DFT results

crystal  space group  case  functional  remark  substitution energy [eV]
Mg4La5Ag  P4/mmm  Li substituting for Ag, 1 in 4  PBEsol  -  0.71
tetragonal CaNb2Ru3  P4/mmm, tetragonal  Zr_Nb center, on 1 of 8 sublattice sites  HSE06  -  -0.84
Cu2HgSnS2Te2  C2  Mg substituting for Cu, 1 in 8  r2SCAN  -  -1.35
tetragonal La2Au3AgSi4  P-4m2, tetragonal  In_Au center (5-fold site), on 1 of 12 sublattice sites  PBEsol  -  1.50
NaNbO3  R3c  Cd substituting for Na, 1 in 8  MS-PBEl  doubtful: it includes the strain energy of another functional's geometry  3.26
GaAlPAs  P3m1  Te substituting for P, 1 in 9  HSE06  doubtful: it includes the strain energy of another functional's geometry  1.69
tetragonal FeAlGe  I4mm, tetragonal  Sn_Ge center, on 1 of 9 sublattice sites  PET-OMat-S (machine-learned potential)  -  0.95
chalcopyrite ZnSnAs2  I-42d  Bi substituting for Sn, 1 in 8  MACE-MPA-0 (machine-learned potential)  -  0.78